## gaseous AlMeCl2(SMe2)
PBE0-D3(BJ) results
dipole moment: 5.42 D
highest occupied molecular orbital eigenvalue, ε_HOMO: -7.87 eV
calculated HOMO-LUMO separation: 7.32 eV
ZPE correction to the electronic energy: 306.7 kJ mol⁻¹
standard-state entropy at 298 K: 459 J/(mol K)
ω of the strongest IR band (harmonic): 511 cm^-1